Computed values

The (100) surface of paramontroseite VO2 (Pnma) (18.5 Å film) was studied in r²SCAN+rVV10, where its electronic DOS in a window of about ±0.2 eV centered on the Fermi energy equals 0.292 states/eV per atom, its spin polarization ratio near the Fermi energy equals 100 % and its maximum site-projected spin moment equals 1.000 μ_B.
A (110) film of MoRu2Al (about 8 Å thick) was studied in HSE06, where its electronic DOS in a window of about ±0.2 eV centered on the Fermi energy equals 0.556 states/eV per atom.
RuCoGa₂ (110) (No. 225) (thickness t = 4.1 Å) was studied in LDA, where its electronic DOS in a window of about ±0.2 eV centered on the Fermi energy equals 1.321 states/eV per atom, its spin polarization ratio near the Fermi energy equals -58.14 % and its maximum site-projected spin moment equals 1.035 μ_B.
Within r²SCAN+SOC, Ga₂Al₂N₃P (No. 160) is found to have an electronic DOS in a window of about ±0.2 eV centered on the Fermi energy of 0.076 states/eV per atom.
Within r2SCAN, a (001)-cut slab of TiRh (thickness of about 8 Å, with substitution of the outermost Rh by Au) is found to have an electronic DOS in a window of about ±0.2 eV centered on the Fermi energy of 0.708 states/eV per atom, a spin polarization ratio near the Fermi energy of -4.02 % and a maximum site-projected spin moment of 0.628 μ_B.
Within PBEsol, MnAu₃ (100) (No. 139) (thickness t = 4.0 Å) is found to have an electronic DOS in a window of about ±0.2 eV centered on the Fermi energy of 0.410 states/eV per atom, a spin polarization ratio near the Fermi energy of -21.35 % and a maximum site-projected spin moment of 4.229 μ_B.
Within r2SCAN, the (100) surface of SrPd2Sb2 (P4/nmm) (6.9 Å film) is found to have an electronic DOS in a window of about ±0.2 eV centered on the Fermi energy of 0.659 states/eV per atom.
PdAu₃ (101̄0) (No. 194) (thickness t = 9.8 Å) was studied in r²SCAN+SOC, where its electronic DOS in a window of about ±0.2 eV centered on the Fermi energy equals 0.310 states/eV per atom.
The (001) surface of LaZrAs (P4/nmm) (8.2 Å film) was studied in HSE06, where its electronic DOS in a window of about ±0.2 eV centered on the Fermi energy equals 0.898 states/eV per atom.
Ta₂MoGa (110) (No. 123) (thickness t = 4.7 Å) was studied in r²SCAN+SOC, where its electronic DOS in a window of about ±0.2 eV centered on the Fermi energy equals 0.844 states/eV per atom.
LaSc₂Al₂ (100) (No. 127) (thickness t = 12.8 Å) was studied in r2SCAN, where its electronic DOS in a window of about ±0.2 eV centered on the Fermi energy equals 1.017 states/eV per atom.
TiVC₂ (112̄0) (No. 194) (thickness t = 4.5 Å) was studied in PBEsol, where its electronic DOS in a window of about ±0.2 eV centered on the Fermi energy equals 0.544 states/eV per atom.
Within r2SCAN, Cu3Ti-type Cu₃Sn is found to have an electronic DOS in a window of about ±0.2 eV centered on the Fermi energy of 0.257 states/eV per atom.
ScHfAu₄ (110) (No. 123) (thickness t = 5.0 Å) was studied in r²SCAN+D3(BJ), where its electronic DOS in a window of about ±0.2 eV centered on the Fermi energy equals 0.643 states/eV per atom.
Nb₂AuC (112̄0) (No. 160) (thickness t = 4.7 Å) was studied in PBEsol, where its electronic DOS in a window of about ±0.2 eV centered on the Fermi energy equals 0.732 states/eV per atom.
TaMoNiAl (No. 216) was studied in r2SCAN, where its electronic DOS in a window of about ±0.2 eV centered on the Fermi energy equals 0.330 states/eV per atom and its average v_F equals 2.257 10⁵ m/s.
Within HSE06, Ca₄PdIn (100) (No. 15) (thickness t = 8.5 Å) is found to have an electronic DOS in a window of about ±0.2 eV centered on the Fermi energy of 0.601 states/eV per atom.
The (001) surface of Li4IrO5 (I4/m) (7.8 Å film) was studied in PBEsol, where its electronic DOS in a window of about ±0.2 eV centered on the Fermi energy equals 0.658 states/eV per atom.
PdAu₂Sn₄ (010) (No. 12) (thickness t = 4.2 Å) was studied in r2SCAN, where its electronic DOS in a window of about ±0.2 eV centered on the Fermi energy equals 0.526 states/eV per atom.
Within optB88-vdW, TaPd₆Cu₅ (010) (No. 65) (thickness t = 17.6 Å) is found to have an electronic DOS in a window of about ±0.2 eV centered on the Fermi energy of 0.321 states/eV per atom.
Ca₂Zn₃ (100) (No. 71) (thickness t = 8.8 Å) was studied in BEEF-vdW, where its electronic DOS in a window of about ±0.2 eV centered on the Fermi energy equals 0.683 states/eV per atom.
Sr₂MgAg (No. 123) was studied in HSE06, where its electronic DOS in a window of about ±0.2 eV centered on the Fermi energy equals 0.760 states/eV per atom.
Within mBEEF, a (100)-cut slab of SrPtAuSn₂ (thickness t ≈ 9 Å (ordered-cell indices)) (remark: doubtful) is found to have an electronic DOS in a window of about ±0.2 eV centered on the Fermi energy of 0.497 states/eV per atom.
The (101) surface of NaFeP (P4/nmm) (9.8 Å film) was studied in r2SCAN, where its electronic DOS in a window of about ±0.2 eV centered on the Fermi energy equals 0.415 states/eV per atom, its spin polarization ratio near the Fermi energy equals 49.58 % and its maximum site-projected spin moment equals 2.388 μ_B.
Within HSEsol, Ti₂MoCu (110) (No. 225) (thickness t = 6.5 Å) is found to have an electronic DOS in a window of about ±0.2 eV centered on the Fermi energy of 0.734 states/eV per atom.
Within PBEsol, YRh₂B₂C (100) (No. 139) (thickness t = 7.5 Å) is found to have an electronic DOS in a window of about ±0.2 eV centered on the Fermi energy of 0.346 states/eV per atom.
Within LDA, Co₂PtSi₂ (100) (No. 127) (thickness t = 9.9 Å) is found to have an electronic DOS in a window of about ±0.2 eV centered on the Fermi energy of 0.765 states/eV per atom, a spin polarization ratio near the Fermi energy of -3.96 % and a maximum site-projected spin moment of 0.650 μ_B.
Within BLYP, a (001)-cut slab of La₃Ni₃Ge₂ (thickness t ≈ 8 Å (ordered-cell indices)) is found to have an electronic DOS in a window of about ±0.2 eV centered on the Fermi energy of 0.966 states/eV per atom.
Within r2SCAN, a (001)-cut slab of ScGe (thickness of about 10 Å, with substitution of the outermost Sc by Zr) is found to have an electronic DOS in a window of about ±0.2 eV centered on the Fermi energy of 0.426 states/eV per atom.
Sr₂InAs₂ (No. 36) was studied in MVS (remark: doubtful), where its electronic DOS in a window of about ±0.2 eV centered on the Fermi energy equals 0.302 states/eV per atom.
Within PBEsol, Y₂Ni₂Sn (010) (No. 71) (thickness t = 8.3 Å) is found to have an electronic DOS in a window of about ±0.2 eV centered on the Fermi energy of 0.833 states/eV per atom.
A (100)-cut slab of PdAuAg (thickness t ≈ 9 Å (ordered-cell indices)) was studied in HSE06, where its electronic DOS in a window of about ±0.2 eV centered on the Fermi energy equals 0.245 states/eV per atom.